DFT results

| Crystal | Space group | Case | Theory | Remark | O 1s core-level shift relative to the same site in the perfect crystal [eV] | O 1s binding energy minus its site-averaged value in the defect-free lattice [eV] |
|---|---|---|---|---|---|---|
| indium gallium zinc oxide InGaZnO4 | P2/m | native Ga interstitial, Ga and Zn ordered in rows, charge +3, atom: O with 1 Zn at 1.91 Å, 1 Ga at 2.00 Å and 2 In at 2.20 to 2.26 Å, 1.9 Å from the defect | PBEsol ΔSCF on r2SCAN geometries | such values missed their lab check; metastable, as the same atoms form a lower defect | 1.17 | 0.93 |